Crystal & Symmetry & Theory & Remark & Formation energy [eV/atom] \\
\hline
Y$_{3}$Pt$_{2}$Au$_{3}$ & P$\bar{6}$2m & TPSS & doubtful: it includes the strain energy of another functional's geometry & -1.0 \\
LaAg$_{2}$Si$_{2}$ & I4/mmm & SCAN+rVV10 & - & -0.5 \\